crystal & space group & system & method & remark & result \\
\hline
Bi2 La1 Mg1 Ni2 & P-3m1 & - & HSE06 & - & calculated energy gap 0.0 eV \\
Mn3Co2PtNi2 & Fmm2 & +2.4% biaxial strain in the (001) plane & PBEsol & doubtful & net magnetic moment μ 0.0 μ_B/atom \\
Mg4CdHgS6 & P2/m & - & SCAN & - & ΔH$_{f}$ -1.2 eV per atom \\
C48H20Cl4 & P-1 & - & DD-RSH-CAM & - & calculated energy gap 3.4 eV \\
Hg2 Si1 Te4 & I-42m & - & DD-r²SCANH & - & calculated energy gap 1.4 eV \\
ZnAl$_{2}$O$_{4}$ (zinc aluminate) & P-42m & - & MS-PBEl & doubtful & hole effective mass (harmonic mean over directions) 4.693 m_e \\
Ge3 S4 Se2 & - & freestanding sheet, on the lattice of Sn3S4Se2 & PBEsol & doubtful & effective mass of electrons 0.35 m_e \\
C$_{32}$H$_{30}$O$_{8}$S$_{2}$ & P-1 & at 0.5 GPa & rev-vdW-DF2 & doubtful: the k-points may have missed a band edge, or a crossing of bands & effective mass of electrons 4.10 m_e \\